Simulation summary

- gas-phase reaction BH2Ph → BH + C6H6: r²SCAN-D4//PBE0-D3(BJ) (remark: not checked against measurements; the saddle lies below the separated products) activation enthalpy at 298 K (one step) 393.5 kJ/mol